Compound & Symmetry & Case & Method & Remark & Result \\
\hline
Ca2NiN2 & I4/mmm & O substituting for N, 1 in 12 & r2SCAN+rVV10 & - & cell spin magnetic moment 1 μ_B; highest spin moment of any atom 1.120 μ_B \\
tetragonal ZrVF₆ & No. 139 & neutral Zr on the vanadium site, 32 atoms per supercell & PBEsol & - & cell spin magnetic moment 1.001 μ_B; highest spin moment of any atom 2.516 μ_B \\
cubic BeZn₃Se₄ & No. 215 & substitutional Ga on the Zn site, substitution level 1/12 & WC & - & cell spin magnetic moment 0.917 μ_B; highest spin moment of any atom 0.194 μ_B \\
Mg2CdHgTe4 & P3m1 & Bi substituting for Hg, 1 in 4 & TASK & doubtful: the moment doesn't fit the electron count, so bands are partly filled on this k-mesh & cell spin magnetic moment 0.854 μ_B; highest spin moment of any atom 0.371 μ_B \\
triclinic selenium monosulfide (SeS) & No. 1 & substitutional Sb on the Se site (site 1 of 3), substitution level 1/12 & rVV10 & doubtful & cell spin magnetic moment 0.333 μ_B; highest spin moment of any atom 0.087 μ_B \\
tetragonal K₃H₂F & No. 139 & neutral K monovacancy (next to 4 F and 2 H), 30 atoms per supercell & r2SCAN & - & cell spin magnetic moment 1 μ_B; highest spin moment of any atom 0.185 μ_B \\
antifluorite magnesium methanide & - & substitutional W on the Mg site, substitution level 1/32 & r2SCAN+D3(BJ) & doubtful: the moment doesn't fit the electron count, so bands are partly filled on this k-mesh & cell spin magnetic moment 2.9 μ_B; highest spin moment of any atom 0.939 μ_B \\
tetragonal Sr₂Cu₂CoO₂Se₂ & No. 139 & substitutional Mg on the Cu site, substitution level 1/8 & HSE06 & - & cell spin magnetic moment 11 μ_B; highest spin moment of any atom 2.593 μ_B \\
tetragonal WVO₄ & No. 113 & substitutional Nb on the W site, doped with 12.5% niobium & PBEsol & doubtful: the cells may be in different spin or electronic states, so their differences needn't come from the stated change & cell spin magnetic moment 4.056 μ_B \\
trigonal KAgRuF₆ & No. 149 & neutral native Ag interstitial, 27 atoms per supercell & r2SCAN+D3(BJ) & - & cell spin magnetic moment 5 μ_B; highest spin moment of any atom 1.134 μ_B \\
orthorhombic PdCuGaO₄ & No. 74 & neutral Pd monovacancy, 28 atoms per supercell & r2SCAN & doubtful & cell spin magnetic moment 4 μ_B; highest spin moment of any atom 0.631 μ_B \\
tetragonal cadmium diarsenide (CdAs₂) & No. 98 & substitutional Ta on the Cd site, substitution level 1/8 & TASK & - & cell spin magnetic moment 1 μ_B; highest spin moment of any atom 0.783 μ_B \\
orthorhombic AgNi₂GaF₈ & No. 65 & neutral F monovacancy (4-fold site), 24 atoms per supercell & PBEsol & - & cell spin magnetic moment 7 μ_B; highest spin moment of any atom 1.644 μ_B \\
β-CuCNS & No. 186 & substitutional Zn on the C site, substitution level 1/8 & r2SCAN & - & cell spin magnetic moment 2 μ_B; highest spin moment of any atom 1.056 μ_B \\
monoclinic ordered CuBS₀.₅Se₁.₅ & No. 5 & substitutional P on the S site, substitution level 1/4 & r2SCAN & doubtful: the moment doesn't fit the electron count, so bands are partly filled on this k-mesh & cell spin magnetic moment 0.889 μ_B; highest spin moment of any atom 0.140 μ_B \\
rhombohedral CoOsF₆ & No. 148 & substitutional Au on the Co site, substitution level 1/4 & PBEsol+U & - & cell spin magnetic moment 18 μ_B; highest spin moment of any atom 2.811 μ_B \\